Simulation summary

At the HSE06 level, aluminum-site zirconium complexed with a nitrogen vacancy defect in wurtzite aluminum nitride in No. 186 (charge -1, spin 1/2, about Cs symmetry, nucleus: N with 4 Al at 1.87 to 1.95 Å, 3.52 Å from the atom with the most spin, mean of 2 alike) shows a smallest-magnitude principal value of the ¹⁴N hyperfine tensor of 21.6 MHz, an intermediate-magnitude principal value of the ¹⁴N hyperfine tensor of 21.8 MHz, a ¹⁴N HFC tensor principal value of greatest magnitude of 29.0 MHz and a core polarisation term of the ¹⁴N isotropic HFCC of -2.01 MHz.
At the HSE06 level, boron-site carbon complexed with a nitrogen-on-boron antisite defect in h-boron nitride (at the measured lattice, charge 0, spin 1/2, about C1 symmetry, nucleus: N with 2 N at 1.40 to 1.41 Å, part of the defect and with the most spin) shows a smallest-magnitude principal value of the ¹⁴N hyperfine tensor of 1.02 MHz, an intermediate-magnitude principal value of the ¹⁴N hyperfine tensor of 2.55 MHz, a ¹⁴N HFC tensor principal value of greatest magnitude of 124 MHz and a core polarisation term of the ¹⁴N isotropic HFCC of -40.4 MHz.